cubic SiF4 (I-43m), at 6 GPa; MN12-L; theoretical direct band gap: 9.867 eV
SrScInO4 (Cmc21); SevenNet-l3i5 (machine-learned potential); bulk modulus B: 123 GPa
orthorhombic La4NiAl3 (Pmm2); r²SCAN; softest optical mode frequency at q = 0 (negative if unstable): -27.43 cm⁻¹
tetragonal TaPt (P4/nmm), -1.5% biaxial strain in the (100) plane; HSE; softest optical mode frequency at q = 0 (negative if unstable): 119.5 cm⁻¹
tetragonal Na2HgSiSe4 (I-42m); PBEsol+D3(BJ); ΔHf: -0.58 eV atom⁻¹
rhombohedral Y6BiO12 (R-3), -2.4% uniaxial strain along [0001]; GGA-PBEsol; density of electronic states g(E) within roughly 0.4 eV on either side of the Fermi level: 0.573 states/eV per atom; elastic strain energy: 5.201 meV per atom; applied uniaxial stress (σ > 0 for tension): -5.078 GPa
cubic TaRe (Pm-3m); SevenNet-0 (machine-learned potential); ΔHf: -0.41 eV atom⁻¹
cubic ScHfCo4 (F-43m); PET-OMat-S (machine-learned potential); volume per atom: 13.4 Å³ per atom
Al4NPAs2 (P-42m), +1% biaxial strain in the (001) plane; MS2; volume per atom: 18.6 Å³ per atom
orthorhombic Sr2Pd2FeRuGe4 (C222); GGA-PBEsol; volume per atom: 18.5 Å³ per atom
rhombohedral LaAlO3 (R-3c); RPA@r2SCAN; ΔHf: -3.64 eV atom⁻¹; vs expt.: formation enthalpy -1801.6 kJ/mol (perovskite, 298 K)
tetragonal VW2B2 (P4/mbm); GGA-PBEsol; elastic constant C33: 596.8 GPa; elastic constant C44: 249.7 GPa; ν_VRH: 0.228; speed of sound (longitudinal, polycrystalline): 6.797 km/s; S-wave velocity of the polycrystalline material: 4.035 km/s; θD from elastic constants: 603.8 K
tetragonal Ba10CaLa (I4/mmm); GGA-PBEsol; length of lattice vector a: 6.626 Å; c: 29.32 Å; density: 4.005 g/cc; mean nearest-neighbor separation: 4.071 Å
Ca2Pd3Cu (R-3m); r²SCAN; volume per atom: 18.2 Å³ per atom
BaAg2SiS2Te2 (C2), +0.8% biaxial strain in the (001) plane; SevenNet-l3i5 (machine-learned potential); volume per atom: 28.5 Å³ per atom
orthorhombic Na2GeBr3Cl (Amm2); HISS (remark: doubtful); me*: 0.68 mₑ
monoclinic Na2Sc2SeTe3 (C2); GGA-PBEsol; average Sc-site bond length (4 nearest neighbors): 2.713 Å
rhombohedral Hg2Zn4S5Se (R3m), +1% biaxial strain in the (0001) plane; r²SCAN; softest optical mode frequency at q = 0 (negative if unstable): 20.86 cm⁻¹
rhombohedral MgLu2HfO6 (R3); mBEEF; theoretical electronic band gap: 5.53 eV
tetragonal Gd2AsN (P4/mmm); GGA-PBEsol; softest optical mode frequency at q = 0 (negative if unstable): -175.0 cm⁻¹
PNO (I212121), +1.6% uniaxial strain along [100]; GGA-PBEsol; volume per atom: 12.8 Å³ per atom
rhombohedral Na2SrPbCl6 (R3), +3.38% shear strain between [11-20] and [1-100]; GGA-PBEsol; static dielectric constant ε0: 8.1
tetragonal Li7O2I3 (I4/mmm); WC; volume per atom: 16.4 Å³ per atom
tetragonal TiSiC2 (P-4m2), +2.4% uniaxial strain along [100], other dimensions held; N12-SX; theoretical electronic band gap: 1.79 eV
trigonal Ga3NPSb (P3m1), +1.5% shear strain between [0001] and [11-20]; r²SCAN; density of electronic states g(E) within roughly 0.2 eV on either side of the Fermi level: 0.146 states/eV per atom; elastic strain energy: 0.499 meV per atom; shear stress: 0.541 GPa
rhombohedral SrInGaSnO6 (R3), on the lattice of SrAlInSnO6; SOGGA; theoretical electronic band gap: 1.80 eV
MgPd2Cu (P4/mmm); TPSS; density of electronic states g(E) within roughly 0.2 eV on either side of the Fermi level: 0.211 states/eV per atom; average vF: 7.864 10⁵ m/s
orthorhombic Tl2H2I3Br (Fmm2), +1% biaxial strain in the (001) plane; HSE; theoretical electronic band gap: 3.00 eV
tetragonal Zr2TaSi2 (P4/mbm); r²SCAN; density: 7.909 g/cc; mean nearest-neighbor separation: 2.592 Å; length of lattice vector a: 6.858 Å; c: 3.746 Å; average Ta-site bond length (4 nearest neighbors): 2.710 Å
BaAuAgSnGe (C2); GGA-PBEsol; density of electronic states g(E) within roughly 0.4 eV on either side of the Fermi level: 0.394 states/eV per atom; maximum zone-centre phonon frequency ω_max of the modelled cell: 176.7 cm⁻¹
tetragonal Fe2Pd3Cu (P4/mmm), on the lattice of Fe2Pd3Au; SevenNet-l3i5 (machine-learned potential) (remark: without LO-TO splitting); highest optical phonon frequency at Γ: 346 cm⁻¹
TaV2 Laves phase (Fd-3m), -1% uniaxial strain along [110]; HSE; softest optical mode frequency at q = 0 (negative if unstable): 60.40 cm⁻¹